Simulation summary

Calculations on tetragonal RuWO4 in I4_1md with DFT (PBEsol) (remark: doubtful: the cell and its end members may not have kept one structure) yield an energy of mixing from RuO2 and WO2 in the P42/mnm structure of -132.3 meV/atom.